Computed values

| Compound | Space group | Method | Result |
|---|---|---|---|
| Ba1 Bi1 Cu1 Te3 | P2₁/m | r²SCAN+rVV10 | hole mass along the b-axis 0.32 m_0; hole mass 6° off [10−1] 22 m_0; hole mass 5° off [101] 30 m_0 |
| Rb2U2SnTe6 | C2/m | r²SCAN+rVV10 | band center ε_5s − E_VBM of occupied Sn states -5.45 eV; n(Sn 5p) per atom summed over filled states 1.8; n(Te 5s) per atom summed over filled states 1.7; band center ε_5s − E_VBM of occupied Te states -10.44 eV; n(Te 5p) per atom summed over filled states 4.5; band center ε_5p − E_VBM of occupied Te states -1.99 eV |
| Pu2RuPb | P4/mmm | DFT (r2SCAN) | average volume per atom 24.1 Å^3/atom |
| Y3 Zr4 | P6₃/m | DFT (r2SCAN) | shear modulus 32.2 GPa; Young's modulus (Y) 82.8 GPa; lateral contraction ratio ν 0.29; calculated density 5.55 g/cm3; bulk modulus (K) 64.3 GPa; universal elastic anisotropy (A_U) 0.04 |
| Am1 Ba2 O6 Pu1 | Immm | r²SCAN+U | n(Am 6d) per atom summed over filled states 1.4; band center ε_6d − E_VBM of occupied Am states -4.14 eV; n(Am 5f) per atom summed over filled states 5.9; band center ε_5f − E_VBM of occupied Am states -1.52 eV; n(O 2p) per atom summed over filled states 4.8; band center ε_2p − E_VBM of occupied O states -3.39 eV |
| Al20 Ti2 Yb1 | Fd-3m | DFT (r2SCAN) | absorption cross section per unit volume of a small sphere in water from 400 to 700 nm 9.3 μm²/μm³; absorption cross section per unit volume of a small sphere in water from 700 to 1350 nm 2.3 μm²/μm³ |
| ZrTaMn2Ir2Al2 | P-4m2 | DFT (r2SCAN) | n(Ir 5d) per atom summed over filled states 8.0; barycentre of the filled part of the Ir 5d band referenced to the Fermi energy -3.78 eV; n(Al 3p) per atom summed over filled states 2.6; barycentre of the filled part of the Al 3p band referenced to the Fermi energy -3.83 eV |
| Ba1 Er1 Li1 S3 | Cmcm | DFT (r2SCAN) | mean atoms-in-molecules (AIM) charge on Li 0.86 e; mean atoms-in-molecules (AIM) charge on Ba 1.51 e; mean atoms-in-molecules (AIM) charge on Er 1.96 e; mean atoms-in-molecules (AIM) charge on S -1.45 e |
| Ba2MnTiO6 | Fm-3m | r²SCAN+U | K/μ 1.48; longitudinal sound velocity 7.24 km/s; shear wave velocity 4.32 km/s; Debye sound velocity v_D 4.78 km/s; T_Debye 616 K; minimum phonon thermal conductivity 1.7 W/mK |
| Cl6 Cs1 Ge1 Y1 | P312 | r²SCAN+rVV10 | bulk modulus (K) 12.8 GPa |
| Al1 Cu2 Fe1 O4 | P-3m1 | r²SCAN+U | hole effective mass m_h* in the (001) plane 3.9 m_0; effective mass of holes in the c direction 12 m_0 |
| C3 Ti2 Zr2 | C2/m | DFT (r2SCAN) | electric field gradient V_zz at Zr 7.46 ×10²¹ V/m²; EFG asymmetry parameter η at the Zr site 0.05; magnitude of the Zr quadrupole coupling constant 31.7 MHz; highest Zr NQR frequency 9.51 MHz; electric field gradient V_zz at Ti -6.04 ×10²¹ V/m²; EFG asymmetry parameter η at the Ti site 0.42 |
| Cu1 Dy1 Pb1 | P6₃mc | DFT (r2SCAN) | elastic constant C11 152 GPa; elastic constant C12 61.6 GPa; elastic constant C13 41.7 GPa; elastic constant C33 123 GPa; elastic constant C44 62.0 GPa |
| Cl8 H2 Tc1 Tl1 | C2/m | r²SCAN+rVV10 | ΔE_f -0.89 eV per atom |
| Ca2 La1 Sr8 | C2/m | DFT (r2SCAN) | elastic constant C46 0.7 GPa |
| YCo2Si2 | I4/mmm | DFT (r2SCAN) | elastic constant C11 288 GPa; elastic constant C12 98.2 GPa; elastic constant C13 99.5 GPa; elastic constant C33 247 GPa; elastic constant C44 124 GPa; elastic constant C66 132 GPa |